Simulation summary

Calculations on strontium-doped HfO2 in the polar Pca2_1 phase, Sr on 6.25% of cation sites with compensating V_O on 3.12% of O sites ((001) film with εxx = εyy = 0% in the film plane, one Hf30Sr2O62 SQS supercell, all polar units switched together via the tetragonal phase) with r²SCAN (remark: the same calculation in r2SCAN+rVV10 missed its lab check; the tetragonal structure is distorted; real films switch at far lower fields) yield an intrinsic coercive field from the path's steepest slope (forward) of 15.1 MV/cm and an intrinsic coercive field from the path's steepest slope (backward) of 5.5 MV/cm.
Calculations on an extra Ag atom in amorphous Zr2Al2O7 (charge 0, mean over cells) with r²SCAN (remark: not checked against measurements; a learned potential made the glass; charge or spin leaves the guest in some cells) yield a barrier to migrate 10 Å from its lowest site of 2.44 eV.
Calculations on the hcp Ru(0001) / L12 Zr3Al(111) junction (written bottom/top, 16:3 surface unit cells matched, mismatch strain up to 0.4%, each crystal twisted by 30° from the previous one (close-packed rows)) with GGA-PBEsol (remark: the same calculation in r2SCAN missed its lab check; an idealized interface) yield a work of adhesion (between the lower Ru and the upper Zr3Al) of 4.58 J/m².
With collision-limit rate theory on ωB97M-V//ωB97X-D3(BJ), we obtain for the gas-phase ligand exchange ZrH3Cl + BH3 → ZrH4 + BH2Cl (remark: not checked against measurements; no saddle was found, and the real rate may be far lower; the pair may be trapped as a complex) a log10 of an upper bound on the rate constant in cm³ molecule⁻¹ s⁻¹ (100 °C, high-pressure limit) of -26.7, a log10 of an upper bound on the rate constant in cm³ molecule⁻¹ s⁻¹ (200 °C, high-pressure limit) of -23.0, a log10 of an upper bound on the rate constant in cm³ molecule⁻¹ s⁻¹ (300 °C, high-pressure limit) of -20.6 and a log10 of an upper bound on the rate constant in cm³ molecule⁻¹ s⁻¹ (400 °C, high-pressure limit) of -18.9.
With ωB97M-V//ωB97X-D3(BJ), we obtain for electron-impact ion-pair formation from gas-phase SeH(NiPr2) giving Se(NiPr2)⁺ and H⁻ (remark: not checked against measurements) a thermochemical threshold energy at 0 K of 9.18 eV.
With rev-vdW-DF2, we obtain for SiH3SiH2 on Ni/Si-terminated NiSi(111) with 6.9 preadsorbed Cl atoms/nm² (1.16 nm² of surface per periodic cell) (remark: this method missed its lab check on clean surfaces) a formation energy (against SiH4(g) and H2(g)) of -0.64 eV and a change in adsorption energy from the clean surface (positive if weaker) of 0.35 eV.
Calculations on lanthanum diffusion via vacancies in AlTa2C (P6_3/mmc, #194) (occupying the Al lattice site, associated with a missing Al atom) with RPBE on r2SCAN geometries (remark: not checked against measurements; the host rearranges differently round the pair and the lone vacancy; in the lowest pair an atom of Ta has filled the Al vacancy and left its own site empty) yield a solute-vacancy binding energy (positive if they attract) of 0.89 eV.
With HSE, we obtain for the Cl_O defect in a-Ga-Zn-O (Ga/Zn = 5/1) (site: O, original bonds: O–Ga 1.84 Å, O–Ga 1.92 Å, O–Ga 1.96 Å) (remark: a learned potential made the glass; not checked against measurements; one site in one model) a Fermi level, counted upwards from the conduction band minimum, at which the ion takes two electrons and parts into a neutral O vacancy and a distant ion (charge +1) of 0.16 eV.
With HSE06 on r2SCAN geometries, we obtain for a Ga atom (with a share of the trapped electrons; neighbours O at 1.91, 1.92 and 1.94 Å; nearest metal Ga at 2.51 Å; 1.6 Å from the defect) at an O vacancy (charge 0; the missing O was bonded to 2 Ga and 1 Zn; nearest metals Ga at 1.5 Å, Ga at 1.6 Å, Zn at 3.3 Å, Ga at 3.3 Å and Ga at 3.5 Å) in a-GaZnO (Ga:Zn = 2:1) (remark: such values missed their lab check; a learned potential made the glass) a quadrupole coupling C_Q of ⁷¹Ga of -19.2 MHz and a field-gradient asymmetry η of 0.25.
Calculations on an In atom (with a share of the trapped electrons; neighbours O at 2.16, 2.17, 2.22, 2.26 and 2.30 Å; nearest metal In at 3.03 Å; 1.9 Å from the defect) at an O vacancy with one H 2.4 Å away (charge -1; as H on metal; the missing O was bonded to 3 In and 1 Ga; the metals nearest to the vacant site are Ga at 1.4 Å, In at 1.9 Å, In at 2.1 Å, In at 2.5 Å and Ga at 3.4 Å) in InGaZnO4 in the amorphous phase with r²SCAN (remark: a learned potential made the glass; it may ionize in a larger cell; metals trap two of the electrons, and in HSE06 such forms are almost never as stable as charge +1) yield a gain of s electrons in the atom's sphere (relative to the same atom without the defect) of 0.07.
Calculations on the band of the bend of OH bonded to Hf and Si (the lower in wavenumber of 2 such; one mode per cell) at the reacting site before the step Hf-O-H* + GaMe3 → Hf-O-GaMe2* + CH4 (earlier: HfCl4 binds at O-H and loses Cl as HCl, then H2O replaces the grafted group's Cl with OH, releasing HCl (three times)) on α-cristobalite SiO2(101) with 4.9 single silanols per nm² (1.6 nm² cell) with r2SCAN+rVV10 (remark: not checked against measurements; less sure, as it couples to atoms that were held) yield an infrared intensity (per cell, field normal to the surface) of 16 km/mol.
Calculations on the gas-phase abstraction Ru(MeCp)2 + Cl → Ru(cyclo[C(CH2)CHCHCHCH])(MeCp) + HCl with ωB97X-D3(BJ) yield a Hirshfeld charge on the Ru in the first product of 0.30 e, a Cl-H distance (new bond in the second product) of 1.28 Å, a Cl-H Mayer bond order (new bond in the second product) of 0.99 and a Hirshfeld charge on the Cl in the second product of -0.13 e.